Computed values

- fluorite CoSi2 Σ9 (221)[1-10] symmetric tilt grain boundary with Cu replacing Co, GB solute coverage = 0.79 atoms nm⁻²: RPBE (remark: not checked against measurements) segregation energy from the same sort of site in bulk CoSi2 (negative if bound) at the most stable site -0.07 eV
- bilayer of BiTeBr (Te-Bi-Br from the bottom) in AbC BaC stacking, stacking sequence read from the bottom up, capital letters denote anions: LDA (remark: not checked against measurements) E_tot − E_tot(AbC AcB stacking) -7.82 meV per unit cell, vdW gap d_vdW (atomic plane to atomic plane) 2.873 Å, dipole potential step (upper vacuum relative to lower vacuum) -1358.6 mV, frequency of the shearing vibration between rigid layers 14.5 cm-1, out-of-plane rigid-layer mode frequency 24.4 cm-1
- fluorinated m-HfO2(001) with 7.6 bridging F/nm², surface O atom (bonded to 2 Hf, and to O of the adsorbate; level with the adsorbate-free surface's top heavy atom) beside adsorbed atomic O, areal coverage of 0.95 per square nanometer: r2SCAN on r2SCAN+rVV10 geometries (remark: one of several forms of this termination; the surface is metastable, as it has a lower form; less sure, as electrons probably drifted into a level that the hole pulls down) Bader charge on core-ionised O, counting the hole's positive charge -0.35 e
- β-Si3N4 [P63/m], Tc on Si's site, charge 0, spin 1/2, about Cs symmetry, nucleus: Si with 4 N at 1.72 to 1.73 Å, 5.32 Å from the atom with the most spin, mean of 2 alike: DD-PBE0 on HSE06 geometries Voronoi spin population of the atom 0.001 electrons
- a free-standing (011) film of 8 cation layers cut from polar orthorhombic (Pca21) Hf0.5Zr0.5O2, polar axis c, Hf and Zr in alternate planes, with 3 H2O taken up on each face and 1 × (H⁺ taken off on the positive face and H⁺ added on the negative face) per 37 Å² cell: r2SCAN+rVV10 (remark: not checked against measurements) mean metal–OH distance for OH bonded to 3 metal atoms at the positive polar face 2.26 Å, mean atoms-in-molecules (AIM) charge of OH shared by 3 cations on the positively poled face -0.69 e
- bare (100)-oriented TiN surface, ordered monolayer of the sulfonic acid C8H18O3S (R-SO3H → RSO3* + ½ H2, R = octyl), 3.2 molecules/nm², 2 per cell: rev-vdW-DF2 gauche defect count of the molecular tails 0 per cell, average number of bonds between adsorbate and surface, Nb 2 per molecule, avg. bond length, adsorbate O to substrate Ti 2.11 Å
- InAl7N8 [Cm], Re on In's site, an ordered alloy: r2SCAN with HSE06 band edges (remark: such peaks were too low in GaN) PL peak position for radiative hole capture by the +1 charge state 1.75 eV
- the reaction W(C6H6)* + O* → W* + cyclo[CH(O)CHCHCHCHCH]* on W(110): harmonic transition-state theory on RPBE//rev-vdW-DF2 (remark: the barrier may be far too high, as the path may not begin at the reactant's lowest pose; only an estimate, as no saddle converged) log10(k_rev/s⁻¹) at 300 °C, per site at unit coverages 6.5
- polar o-HfO2 co-doped on the cation sublattice with Ga (9.38%) and V (9.38%), zero stress, single Hf26Ga3V3O64 SQS, single domain, axis 1 ∥ long axis, axis 3 ∥ P (fluorite reference): LDA (remark: not checked against measurements) elastic modulus C44 75 GPa, elastic modulus C55 45 GPa, elastic modulus C66 94 GPa
- organosilicate glass (SiCOH) with CH3/Si = 1/3 (Si30C10O55H30 model), one NH3 molecule, bottleneck geometry for a single cell: centre to nearest atom of the empty glass 1.11 Å, shortest guest–glass separation H···H 2.08 Å: PBE0-D3(BJ) on r2SCAN+rVV10 geometries (remark: not checked against measurements; the glass is a bond-switching model; a lower path may be missing; the top is approximate, as no saddle converged) energy barrier for permeation from the gas phase to the highest saddle point on the most favourable path through the glass 0.32 eV, ETS − E_min for diffusion (TS: highest point of the easiest path through the glass, min: lowest-energy site) 0.82 eV
- monoclinic zirconium(IV) oxide, yttrium-carbon pair (Y_Zr–C_O), charge 0, spin 1/2, on the O site with 3 Zr at a mean 2.09 Å, about C1 symmetry, nucleus: O with 1 C at 1.44 Å and 3 Zr at 2.24 to 2.26 Å, 1.44 Å from the atom with the most spin: PBEsol on HSE06 geometries isotropic ¹⁷O HFCC -4.09 MHz, A_dip(¹⁷O) (A∥ = A_iso + 2A_dip) -12.4 MHz, ¹⁷O quadrupolar coupling constant CQ -6.70 MHz, Voronoi spin population of the atom 0.079 electrons
- In-Zn-O in the amorphous phase (In:Zn at. ratio 1:2), In atom (with a share of the trapped electrons; neighbours O at 2.18, 2.19, 2.20 and 2.46 Å; nearest metal Zn at 2.54 Å; 3.93 Å from the defect) at interstitial H (charge -1; as a hydroxyl; nearest metals Zn at 2.3 Å, Zn at 2.5 Å, In at 2.6 Å, In at 2.6 Å and In at 2.8 Å): r2SCAN ΔSCF (remark: not checked against measurements; a learned potential made the glass; it may ionize in a larger cell; metals trap two of the electrons, and in HSE06 such forms are almost never as stable as charge +1; includes a lasting rearrangement of the glass; without the cell's charged background, about 0.2 eV higher per unit of positive charge) In 3d BE shift vs. mean In BE of the defect-free film -0.72 eV
- ordered In0.25Al0.75P [P-43m], cadmium replacing aluminum (Cd_Al), chemically ordered alloy: r²SCAN number of unpaired electrons (q = 0) 1, number of unpaired electrons (q = -1) 0.0
- clean α-Al2O3(0001) surface, Cl atom (bonded to Ta; Cl-Ta 2.36 Å) of intact adsorbed TaCl5, areal coverage of 0.73 per square nanometer: r2SCAN ΔSCF on r2SCAN+rVV10 geometries (remark: not checked against measurements) Cl 2p3/2 core-electron binding-energy shift relative to molecular TaCl5 in the gas phase, Cl bound to Ta, mean over 5 atoms -2.56 eV, initial-state contribution to the Cl 2p3/2 core-level shift relative to Cl bonded to Ta in gaseous TaCl5, a mean over 5 such atoms -1.42 eV, core-hole screening (final-state) term of the Cl 2p3/2 shift relative to Cl bonded to Ta in gaseous TaCl5, a 5-atom average -1.14 eV
- β-ZrF4(100) with one added ZrF4 unit, reaction Zr(CO)2* + 4 F* → ZrF4(CO)2(g) at the added Zr atom (originally bonded to 6 F), 1.54 nm² cell: ωB97M-V//r2SCAN+rVV10 (remark: not checked against measurements) ΔE_des of the etch product 2.30 eV
- Ga-Zn-O in the amorphous phase (Ga:Zn at. ratio 1:5), O atom (bonded to 4 Zn; 2.97 Å from the defect) at an O vacancy holding one H (charge +1; as H on metal; the missing O was bonded to 1 Ga and 3 Zn; nearest metals Zn at 1.7 Å, Zn at 2.1 Å, Zn at 2.2 Å, Ga at 3.0 Å and Zn at 3.4 Å): LAK on r2SCAN geometries (remark: such values missed their lab check; a learned potential made the glass) C_Q(¹⁷O) -1.30 MHz
- the gas-phase dissociative ionization e⁻ + Te(NHMe)(NEtMe) → Te(NEtMe) + NHMe⁺ (rearranged) + 2 e⁻: ωB97M-V//ωB97X-D3(BJ) (remark: not checked against measurements) thermochemical threshold at 0 K 7.92 eV
- tetragonal P4mm PbZr0.5Ti0.5O3(001) slab between two Ni-terminated NiAl(001) contacts held at the same potential, 16 cation planes thick, ending in (Zr,Ti)O2 below and PbO above, ordered alloy, CsCl-type NiAl strained to fit the film, abrupt single-domain model: RPBE on r2SCAN+rVV10 geometries (remark: not checked against measurements; carriers spilled into the film in r2SCAN+rVV10, so barriers and fields reflect a pinned band edge, not the interface) polarisation-induced change in mean electron barrier Δφn (both interfaces, up state minus down state) 0.25 eV
- Ge (Fd-3m) with Cd on 1.56% of the Ge sites (6.8×10²⁰ cm⁻³), periodic array of neutral dopants, at the undoped r2SCAN lattice, no spin-orbit coupling, conduction band edge taken at L: TASK on r2SCAN geometries (remark: not checked against measurements; the band is ill-defined at some k-points; the mass is rough, as the band is strongly mixed) band velocity at the Fermi surface normalized to the undoped band's (corrected for the dopant array's band folding) 0.92
- wurtzite GaN [P63mc], As on N's site next to F on N's site, charge +1, spin 1/2, about C1 symmetry, nucleus: Ga with 2 N at 1.92 Å and 1 As at 2.28 Å, with the most spin: HSE06 (remark: this charge is never the stable one; the isotropic part lacks core polarization) Fermi contact term for ⁶⁹Ga 1298 MHz, dipolar hyperfine coupling T(⁶⁹Ga) (A∥ = A_iso + 2T) 85.3 MHz
- clean InSb (110), reaction H2S(g) → SH* + H* (dissociative adsorption; SH goes to the In atom and H to the Sb atom) at two bonded surface atoms (bare In and bare Sb), surface cell area 1.80 nm²: r2SCAN+rVV10 R(S-In) in the transition-state geometry, new bond 2.58 Å, R(H-Sb) in the transition-state geometry, new bond 1.93 Å, TS bond length of the S–H bond that is cleaved 1.90 Å, lower bound on the imaginary frequency of the transition state 601 cm-1
- amorphous Ga2O3, Ga atom (bonded to 4 O at 1.82 to 1.86 Å) (the lower in coupling of 2 such), undefected host, quenched structure no. 6: HSE06 on r2SCAN geometries (remark: such values missed their lab check; a learned potential made the glass) NQCC C_Q for Ga-71 -12.1 MHz
- SiO2(101) surface (α-cristobalite) bearing 4.9 OH/nm² as single silanols, reaction O-SbCl2* + H2S → O-SbCl(SH)* + HCl (co-reactant's ligand exchange; following O-H* + SbCl3 → O-SbCl2* + HCl; the grafted Sb is bonded to one O of the surface), surface cell area 1.63 nm²: r2SCAN+rVV10 zero-point vibrational contribution to the activation energy out of the adsorbed precursor state -0.03 eV, ZPE correction to the transition state energy, referenced to the separated reactants 0.03 eV, ZPE contribution to the adsorption energy of the precursor state before reaction 0.06 eV, zero-point vibrational energy (ZPVE) correction to the reaction energy between separated reactants and separated products 0.00 eV
- ferroelectric Pca2_1 Hf0.5Zr0.5O2(001) film sandwiched between N-terminated TiN(111) electrodes under short-circuit conditions, 8 cation planes thick, ordered alloy, rock-salt TiN strained to fit the film, abrupt single-domain model, polarization counted from cubic fluorite, with 1/2 O added and 1/2 H added for each outermost cation at its top interface, polarized away from the top interface, at the interface that the polarization points toward: r2SCAN+rVV10 (remark: not checked against measurements; an electrode reconstructed; the film reconstructed here) areal number density of film O to electrode Ti contacts 1.3 per nm², shortest contact distance between film O and electrode Ti atoms 1.97 Å, mean contact distance d(O_film–Ti_electrode) 1.97 Å, areal number density of film Hf to electrode N contacts 5.0 per nm², shortest contact distance between film Hf and electrode N atoms 2.29 Å, mean contact distance d(Hf_film–N_electrode) 2.50 Å